formula	system	method	remark	equilibrium charge state over the entire bandgap of amorphous InGaZn4O7 [e]
interstitial Zn near the interface of amorphous Al2O3 on amorphous InGaZn4O7	6.9 Å into the amorphous InGaZn4O7 from interface 2, bonded to 4 O at charge +2	HISS	one site in one model; shallow levels aren't counted; includes a wider rearrangement of the stack; the defect moves or rebonds away from this site	2